Relaxed structures from a DFT study of interstitial H at the As core of the Frank partial of vacancy type in GaAs (F-43m)

They can include metastable forms and reference structures, such as a clean host or a free molecule. Learned potentials proposed many of the starting structures, and made any amorphous part.

The defect in the dipole's cell (As308Ga308H, charge +1), relaxed in r2SCAN:
617
Lattice="21.3215 -21.2769 -1.8854 20.0624 21.2769 1.9412 0 0 16.0337" pbc="T T T"
As 23.971 -11.879 0.049
Ga 26.289 -11.045 0.027
As 26.291 -8.586 0.033
Ga 28.537 -7.619 0.005
As 33.069 -7.455 0.033
Ga 7.873 -6.611 0.044
As 28.509 -5.209 0.023
As 14.821 -4.937 0.048
Ga 24.008 -4.545 0.043
As 7.927 -4.15 0.045
Ga 30.555 -3.885 0.033
As 35.28 -3.735 0.048
Ga 10.272 -3.477 0.023
Ga 3.362 -2.951 0.024
As 24.104 -2.11 0.042
Ga 29.541 -1.698 0.038
Ga 26.368 -1.222 0.026
As 3.516 -0.469 0.027
As 37.709 -0.356 0.047
As 19.109 -18.345 0.089
Ga 21.497 -17.584 0.09
As 21.586 -15.121 0.07
Ga 23.945 -14.344 0.057
Ga 16.951 -14.103 0.074
As 17.002 -11.636 0.068
Ga 19.35 -10.952 0.063
Ga 12.432 -10.381 0.065
As 19.378 -8.501 0.062
As 12.434 -7.92 0.066
Ga 21.702 -7.758 0.053
Ga 14.809 -7.372 0.054
Ga 35.274 -6.262 0.05
As 21.706 -5.312 0.055
Ga 17.176 -4.323 0.065
Ga 37.64 -2.852 0.053
As 17.218 -1.902 0.076
Ga 19.543 -1.173 0.063
Ga 8.447 0.156 0.075
Ga 12.563 -0.608 0.221
Ga 14.943 2.117 0.231
As 12.605 1.756 0.913
Ga 9.474 7.564 1.79
As 7.359 6.186 1.944
As 14.093 7.657 1.927
As 9.533 10.025 1.876
As 16.308 11.028 1.95
Ga 11.683 11.33 1.914
Ga 27.459 -14.29 2.037
As 27.473 -11.787 2.042
Ga 29.686 -10.626 2.015
As 29.76 -8.162 2.031
Ga 25.15 -7.772 2.039
Ga 31.89 -6.789 2.041
As 25.149 -5.32 2.043
Ga 27.407 -4.391 2.025
As 31.886 -4.272 2.038
As 4.498 -3.833 2.034
Ga 6.883 -3.155 2.04
Ga 34.056 -2.935 2.045
As 27.729 -1.959 2.031
Ga 22.992 -1.247 2.046
As 34.065 -0.306 2.038
Ga 4.79 0.314 2.036
Ga 38.956 0.452 2.046
Ga 31.878 0.992 2.03
As 22.991 1.181 2.047
Ga 25.299 1.957 2.032
As 4.969 2.817 2.012
As 32.159 3.477 2.02
Ga 7.381 3.608 2.017
Ga 34.545 4.03 2.021
As 25.306 4.366 2.021
As 18.54 4.527 2.048
Ga 27.653 4.934 2.017
Ga 20.828 5.309 2.027
As 34.654 6.518 2.01
As 27.727 7.37 2.002
As 20.848 7.748 1.993
Ga 30.11 7.872 2.005
Ga 23.163 8.49 1.994
Ga 16.337 8.586 1.964
As 30.125 10.332 1.996
As 23.191 10.933 1.979
Ga 25.531 11.621 1.985
Ga 18.613 11.87 1.963
As 25.569 14.066 1.975
As 18.638 14.325 1.953
Ga 20.979 15.11 1.962
As 21.049 17.568 1.955
As 22.678 -18.408 2.102
Ga 17.94 -17.494 2.09
As 25.118 -15.148 2.068
As 18.065 -15.014 2.077
Ga 20.428 -14.282 2.075
As 20.481 -11.818 2.066
As 13.544 -11.327 2.059
Ga 22.818 -11.05 2.054
Ga 15.902 -10.714 2.069
As 22.841 -8.592 2.053
As 15.918 -8.261 2.066
As 8.963 -7.556 2.052
Ga 18.27 -7.622 2.065
Ga 11.319 -6.952 2.062
As 18.287 -5.184 2.067
As 11.324 -4.484 2.068
Ga 20.605 -4.454 2.059
Ga 13.728 -4.106 2.074
As 20.681 -2.017 2.058
As 13.729 -1.711 2.108
Ga 16.093 -1.076 2.094
As 7.117 -0.646 2.059
As 16.259 1.32 2.102
Ga 18.524 2.096 2.069
Ga 13.992 5.261 2.13
As 11.57 4.744 2.536
As 12.751 1.507 3.418
As 10.852 6.88 3.668
Ga 12.896 8.278 3.909
As 12.892 10.713 3.925
As 15.148 14.251 3.943
As 17.503 17.6 3.946
As 19.974 20.878 3.94
Ga 26.274 -11.041 4.045
As 26.281 -8.581 4.048
As 12.453 -7.942 4.037
Ga 28.512 -7.584 4.026
As 33.074 -7.467 4.043
As 28.494 -5.185 4.039
Ga 24.013 -4.547 4.048
Ga 30.552 -3.883 4.04
As 35.278 -3.736 4.047
Ga 3.346 -2.957 4.027
As 24.107 -2.112 4.05
Ga 29.54 -1.696 4.026
Ga 26.371 -1.226 4.045
As 3.477 -0.474 4.007
As 37.707 -0.354 4.047
Ga 1.148 0.396 4
As 30.536 0.498 4.039
Ga 35.36 0.514 4.032
As 26.404 1.155 4.044
Ga 15.047 2.118 4.04
As 8.553 2.609 4.05
As 35.619 3.045 4.029
Ga 3.751 3.65 3.993
As 28.739 4.123 4.041
As 21.918 4.456 4.038
Ga 31.13 4.481 4.036
Ga 24.226 5.199 4.041
Ga 17.433 5.351 4.05
As 31.212 6.942 4.014
Ga 33.58 7.485 4.013
As 24.274 7.629 3.999
As 17.44 7.783 3.988
Ga 26.616 8.287 3.984
Ga 19.736 8.592 3.997
As 26.644 10.72 3.983
As 19.749 11.038 3.974
Ga 29.02 11.264 3.998
Ga 15.131 11.774 3.952
Ga 22.075 11.804 3.981
As 22.119 14.257 3.97
Ga 24.472 14.976 3.98
Ga 17.467 15.132 3.954
Ga 19.874 18.402 3.953
As 19.105 -18.344 4.1
Ga 21.493 -17.584 4.105
As 21.581 -15.12 4.084
Ga 23.937 -14.343 4.074
Ga 16.949 -14.11 4.079
As 23.961 -11.878 4.064
As 17.003 -11.643 4.069
Ga 19.352 -10.955 4.069
Ga 12.443 -10.393 4.056
As 19.382 -8.504 4.065
Ga 21.705 -7.76 4.058
Ga 14.819 -7.372 4.083
Ga 7.86 -6.627 4.057
Ga 35.275 -6.263 4.056
As 21.711 -5.314 4.059
As 14.842 -4.936 4.092
Ga 17.194 -4.327 4.08
As 7.902 -4.159 4.063
Ga 37.637 -2.85 4.059
As 17.258 -1.907 4.074
Ga 19.57 -1.167 4.062
Ga 12.707 -0.786 4.15
As 19.567 1.265 4.096
Ga 21.865 2.021 4.053
As 15.172 4.512 4.094
Ga 10.274 -3.64 4.165
Ga 8.231 0.104 4.153
Ga 11.024 3.098 4.261
As 10.348 -1.225 4.819
Ga 28.619 1.832 4.798
Ga 9.557 7.322 5.788
As 9.598 9.874 5.834
As 7.347 6.144 5.903
As 13.995 7.529 5.944
Ga 11.683 11.309 5.926
Ga 27.494 -14.314 6.048
As 27.488 -11.805 6.037
Ga 29.714 -10.67 5.957
As 29.772 -8.189 6.004
Ga 31.888 -6.786 6.039
Ga 27.403 -4.382 6.047
As 31.886 -4.266 6.045
As 4.467 -3.846 6.039
As 27.744 -1.954 6.047
As 34.128 -0.336 6.047
Ga 4.656 0.336 6.028
Ga 31.938 0.871 6.04
Ga 25.229 1.917 6.038
As 4.95 2.819 6
As 32.156 3.413 6.028
Ga 7.376 3.593 6.019
Ga 34.531 4.019 6.03
As 25.346 4.347 6.027
Ga 27.677 5.067 6.022
Ga 20.811 5.297 6.043
As 34.652 6.508 6.018
As 27.713 7.465 6.008
As 20.859 7.738 5.998
Ga 30.112 7.888 6.013
Ga 16.25 8.519 5.982
Ga 23.17 8.488 6.001
As 30.133 10.342 6.004
As 23.189 10.928 5.987
As 16.283 10.982 5.962
Ga 25.533 11.595 5.993
Ga 18.591 11.847 5.974
As 25.562 14.044 5.986
As 18.625 14.308 5.962
Ga 20.967 15.1 5.969
As 21.037 17.56 5.962
As 22.687 -18.406 6.112
Ga 17.937 -17.491 6.101
As 25.136 -15.148 6.074
As 18.061 -15.011 6.088
Ga 20.422 -14.28 6.086
As 20.477 -11.816 6.077
As 13.543 -11.329 6.067
Ga 22.812 -11.047 6.068
Ga 15.906 -10.737 6.075
As 22.838 -8.587 6.065
As 15.931 -8.293 6.07
Ga 25.146 -7.765 6.052
As 8.974 -7.569 6.058
Ga 18.276 -7.635 6.073
Ga 11.363 -7.093 6.065
As 25.146 -5.314 6.057
As 18.299 -5.2 6.075
As 11.413 -4.668 6.069
Ga 20.612 -4.463 6.066
Ga 13.749 -4.011 6.098
Ga 6.837 -3.167 6.064
Ga 34.072 -2.949 6.053
As 20.68 -2.029 6.067
Ga 22.988 -1.258 6.055
Ga 16.208 -1.033 6.089
As 6.916 -0.639 6.089
Ga 38.947 0.452 6.057
As 22.951 1.169 6.053
As 16.064 1.37 6.143
Ga 18.394 2.109 6.085
As 18.512 4.537 6.073
Ga 13.895 5.078 6.08
As 13.857 -1.567 6.151
As 12.104 3.442 6.394
Ga 28.618 1.832 7.272
As 10.378 -1.199 7.356
As 10.704 6.865 7.848
Ga 12.826 8.202 7.94
As 12.873 10.666 7.937
Ga 26.288 -11.044 8.046
Ga 28.536 -7.618 8.023
As 28.506 -5.208 8.041
Ga 10.284 -3.635 7.973
Ga 3.343 -2.955 8.041
Ga 26.369 -1.221 8.044
As 3.461 -0.471 8.041
Ga 8.313 0.194 7.975
Ga 1.138 0.399 8.025
As 30.534 0.498 8.039
As 26.404 1.159 8.035
As 8.584 2.816 8.05
As 35.617 3.045 8.037
Ga 3.767 3.652 8.004
As 28.737 4.127 8.009
As 21.927 4.453 8.041
Ga 31.129 4.48 8.016
Ga 24.231 5.197 8.013
As 31.213 6.939 8.015
Ga 33.579 7.485 8.018
As 24.272 7.627 8.01
As 17.449 7.782 7.983
Ga 26.613 8.28 8.029
Ga 19.742 8.588 7.991
As 26.64 10.712 8.008
As 19.749 11.034 7.979
Ga 29.015 11.254 8.007
Ga 15.11 11.759 7.957
Ga 22.073 11.799 7.987
As 15.14 14.244 7.951
As 22.11 14.251 7.977
Ga 24.46 14.965 7.983
Ga 17.46 15.128 7.961
As 17.498 17.599 7.954
Ga 19.869 18.403 7.962
As 19.971 20.88 7.952
As 19.107 -18.344 8.107
Ga 21.495 -17.583 8.111
As 21.585 -15.119 8.089
Ga 23.943 -14.343 8.078
Ga 16.95 -14.105 8.093
As 23.97 -11.878 8.068
As 17.003 -11.639 8.086
Ga 19.35 -10.953 8.082
Ga 12.441 -10.423 8.08
As 26.289 -8.585 8.051
As 19.38 -8.502 8.081
As 12.46 -7.978 8.078
Ga 21.703 -7.757 8.071
As 33.069 -7.454 8.05
Ga 14.826 -7.398 8.068
Ga 7.867 -6.635 8.059
Ga 35.273 -6.261 8.068
As 21.708 -5.311 8.074
As 14.86 -4.968 8.067
Ga 24.009 -4.544 8.061
Ga 17.204 -4.333 8.079
As 7.914 -4.168 8.052
Ga 30.553 -3.886 8.051
As 35.278 -3.735 8.066
Ga 37.637 -2.851 8.071
As 24.106 -2.11 8.062
As 17.274 -1.914 8.092
Ga 29.54 -1.698 8.053
Ga 19.582 -1.173 8.08
Ga 12.706 -0.603 8.124
As 37.706 -0.355 8.067
Ga 35.36 0.513 8.062
As 19.578 1.259 8.056
Ga 21.872 2.019 8.057
As 15.116 4.522 8.121
Ga 17.39 5.352 8.082
Ga 14.962 2.116 8.242
Ga 10.725 4.355 8.171
As 12.613 1.73 8.897
Ga 9.471 7.568 9.808
As 14.093 7.658 9.942
As 9.532 10.029 9.894
Ga 11.683 11.331 9.931
Ga 29.686 -10.626 10.033
As 29.758 -8.161 10.048
Ga 11.332 -7.011 10.047
As 11.354 -4.559 10.028
Ga 27.406 -4.39 10.045
As 4.493 -3.836 10.043
As 7.078 -0.642 10.01
Ga 4.76 0.319 10.014
Ga 31.878 0.991 10.047
Ga 25.299 1.955 10.049
As 4.962 2.818 10.023
As 32.158 3.476 10.037
Ga 7.376 3.603 10.037
Ga 34.545 4.029 10.04
As 25.304 4.363 10.038
Ga 27.651 4.93 10.033
Ga 20.83 5.308 10.042
As 7.359 6.183 9.956
As 34.654 6.516 10.029
As 27.725 7.364 10.017
As 20.847 7.746 10.009
Ga 30.107 7.865 10.021
Ga 23.161 8.487 10.01
Ga 16.338 8.586 9.98
As 30.126 10.321 10.012
As 23.187 10.928 9.995
As 16.307 11.027 9.967
Ga 25.527 11.611 10
Ga 18.612 11.869 9.979
As 25.562 14.056 9.99
As 18.634 14.323 9.97
Ga 20.973 15.107 9.979
As 21.036 17.564 9.971
As 22.684 -18.409 10.119
Ga 17.941 -17.493 10.11
As 25.121 -15.151 10.086
As 18.065 -15.014 10.097
Ga 20.427 -14.282 10.095
Ga 27.463 -14.295 10.055
As 20.481 -11.818 10.085
As 27.475 -11.79 10.058
As 13.547 -11.335 10.087
Ga 22.817 -11.05 10.074
Ga 15.903 -10.718 10.089
As 22.841 -8.591 10.072
As 15.922 -8.267 10.091
Ga 25.15 -7.771 10.058
As 8.963 -7.567 10.068
Ga 18.272 -7.624 10.085
Ga 31.889 -6.789 10.058
As 25.148 -5.319 10.063
As 18.292 -5.186 10.093
Ga 20.609 -4.454 10.08
As 31.885 -4.272 10.056
Ga 13.75 -4.123 10.071
Ga 6.877 -3.162 10.051
Ga 34.056 -2.934 10.063
As 20.687 -2.017 10.087
As 27.728 -1.959 10.052
As 13.771 -1.727 10.066
Ga 22.996 -1.247 10.07
Ga 16.127 -1.083 10.082
As 34.066 -0.306 10.057
Ga 38.952 0.453 10.069
As 22.992 1.18 10.065
As 16.27 1.315 10.115
Ga 18.531 2.096 10.081
As 18.543 4.526 10.063
Ga 13.995 5.263 10.146
H 10.353 -1.231 10.308
As 11.573 4.742 10.56
As 12.781 1.512 11.41
As 10.85 6.881 11.684
As 10.338 -1.248 11.84
Ga 12.896 8.278 11.925
As 12.892 10.713 11.942
Ga 28.512 -7.585 12.044
Ga 3.358 -2.955 12.046
Ga 29.538 -1.697 12.04
As 3.507 -0.473 12.025
Ga 1.169 0.394 12.019
As 35.619 3.046 12.048
Ga 3.757 3.646 12.016
As 31.212 6.94 12.032
Ga 33.58 7.48 12.036
As 24.272 7.626 12.015
As 17.442 7.786 12.005
Ga 26.614 8.281 12
Ga 19.738 8.592 12.014
As 26.64 10.713 11.998
As 19.749 11.038 11.991
Ga 29.017 11.254 12.011
Ga 15.131 11.773 11.969
Ga 22.074 11.802 11.997
As 15.148 14.251 11.96
As 22.116 14.256 11.986
Ga 24.468 14.972 11.994
Ga 17.466 15.131 11.972
As 17.502 17.6 11.964
Ga 19.871 18.402 11.973
As 19.968 20.878 11.968
As 19.11 -18.345 12.117
Ga 21.499 -17.587 12.123
As 21.584 -15.123 12.101
Ga 23.941 -14.347 12.092
Ga 16.949 -14.108 12.099
As 23.963 -11.881 12.081
As 17.002 -11.641 12.091
Ga 19.351 -10.953 12.089
Ga 26.276 -11.044 12.062
Ga 12.442 -10.384 12.079
As 26.281 -8.583 12.065
As 19.38 -8.502 12.088
As 12.443 -7.929 12.064
Ga 21.704 -7.759 12.078
As 33.074 -7.468 12.06
Ga 14.813 -7.364 12.099
Ga 7.851 -6.636 12.072
Ga 35.275 -6.263 12.073
As 21.709 -5.313 12.082
As 28.494 -5.185 12.057
As 14.828 -4.926 12.116
Ga 24.012 -4.547 12.069
Ga 17.184 -4.323 12.097
As 7.887 -4.172 12.075
Ga 30.553 -3.884 12.059
Ga 10.264 -3.687 12.068
As 35.279 -3.736 12.065
Ga 37.638 -2.85 12.078
As 24.105 -2.113 12.074
As 17.234 -1.902 12.1
Ga 19.554 -1.167 12.084
Ga 26.369 -1.227 12.067
Ga 12.736 -0.796 12.09
As 37.708 -0.354 12.07
Ga 8.214 0.108 12.094
As 30.535 0.498 12.056
Ga 35.361 0.514 12.053
As 26.402 1.154 12.062
As 19.561 1.264 12.115
Ga 21.861 2.019 12.07
Ga 15.062 2.128 12.051
As 8.555 2.609 12.058
As 28.738 4.122 12.058
As 15.181 4.521 12.108
As 21.916 4.454 12.055
Ga 31.129 4.479 12.053
Ga 24.224 5.196 12.057
Ga 17.441 5.355 12.066
Ga 11.034 3.078 12.271
Ga 28.618 1.831 12.816
Ga 9.558 7.32 13.81
As 7.353 6.139 13.92
As 9.6 9.872 13.85
Ga 11.683 11.307 13.944
Ga 29.716 -10.672 13.974
As 29.773 -8.192 14.021
Ga 4.741 0.314 14.038
As 4.966 2.81 14.016
As 32.156 3.413 14.046
Ga 7.388 3.584 14.045
As 25.344 4.347 14.044
Ga 27.677 5.067 14.039
As 34.652 6.51 14.042
As 13.996 7.53 13.96
As 27.713 7.466 14.025
As 20.857 7.735 14.016
Ga 30.113 7.889 14.029
Ga 16.251 8.52 13.999
Ga 23.169 8.485 14.017
As 30.132 10.344 14.021
As 23.186 10.925 14.004
As 16.283 10.983 13.979
Ga 25.531 11.59 14.008
Ga 18.592 11.848 13.991
As 25.555 14.038 14
As 18.628 14.309 13.979
Ga 20.97 15.102 13.987
As 21.045 17.562 13.978
As 22.698 -18.409 14.129
Ga 17.939 -17.492 14.117
As 25.141 -15.154 14.091
As 18.062 -15.012 14.105
Ga 20.424 -14.281 14.102
Ga 27.498 -14.316 14.064
As 20.478 -11.817 14.094
As 27.49 -11.807 14.053
As 13.537 -11.313 14.092
Ga 22.814 -11.048 14.084
Ga 15.902 -10.727 14.094
As 22.839 -8.589 14.083
As 15.919 -8.28 14.093
Ga 25.147 -7.767 14.069
As 8.974 -7.554 14.076
Ga 18.268 -7.628 14.092
Ga 11.353 -7.01 14.075
Ga 31.889 -6.788 14.056
As 25.147 -5.316 14.074
As 18.283 -5.192 14.098
As 11.354 -4.571 14.093
Ga 20.602 -4.462 14.085
Ga 27.404 -4.383 14.064
As 31.887 -4.268 14.062
Ga 13.707 -3.972 14.102
As 4.491 -3.836 14.054
Ga 6.869 -3.138 14.088
Ga 34.073 -2.95 14.07
As 20.661 -2.027 14.09
As 27.745 -1.955 14.065
Ga 22.975 -1.258 14.075
Ga 16.123 -1.043 14.1
As 7.028 -0.624 14.129
As 34.127 -0.336 14.065
Ga 38.96 0.451 14.075
Ga 31.937 0.871 14.057
As 22.946 1.17 14.071
Ga 25.226 1.916 14.056
Ga 18.38 2.102 14.104
Ga 34.531 4.02 14.05
As 18.508 4.532 14.091
Ga 13.899 5.079 14.095
Ga 20.81 5.293 14.06
As 13.749 -1.526 14.193
As 16.045 1.368 14.163
As 12.111 3.442 14.404
Ga 28.617 1.832 15.289
As 10.38 -1.147 15.397
As 10.706 6.85 15.866
Ga 1.177 0.394 16.041
Ga 3.779 3.643 16.019
As 28.737 4.129 16.027
Ga 31.13 4.481 16.033
Ga 24.231 5.198 16.031
As 31.212 6.943 16.033
Ga 33.577 7.495 16.039
As 24.273 7.629 16.028
As 17.45 7.783 16.001
Ga 12.823 8.196 15.957
Ga 26.616 8.285 16.046
Ga 19.743 8.59 16.009
As 12.873 10.663 15.954
As 26.643 10.719 16.025
As 19.751 11.037 15.997
Ga 29.019 11.266 16.024
Ga 15.109 11.758 15.974
Ga 22.076 11.803 16.004
As 15.141 14.244 15.968
As 22.117 14.256 15.994
Ga 24.468 14.975 16.001
Ga 17.462 15.129 15.979
As 17.504 17.6 15.97
Ga 19.879 18.403 15.98
As 19.991 20.879 15.973
As 30.533 0.499 16.056
Ga 35.362 0.513 16.077
As 26.403 1.159 16.052
As 19.566 1.259 16.075
Ga 21.865 2.017 16.075
As 8.596 2.812 16.08
As 35.619 3.044 16.054
As 15.116 4.524 16.139
As 21.925 4.453 16.06
Ga 17.39 5.352 16.099
Ga 10.713 4.331 16.183
